First-principles data

Within r²SCAN+rVV10, the band of the C-O stretch of O bonded to C and Hf (mixed with the Hf-O stretch of O bonded to C and Hf; one mode per cell) at the reacting site after the step O-HfCl3* + tBuOH → O-HfCl2(OtBu)* + HCl (earlier: HfCl4 binds at O-H and loses Cl as HCl) on hydroxylated α-cristobalite SiO2(101) (single silanols, 4.9 OH/nm²) (cell area 1.6 nm²) (remark: not checked against measurements; the product may have lower forms) is found to have a per-cell infrared absorption intensity for light polarized normal to the surface of 82 km/mol.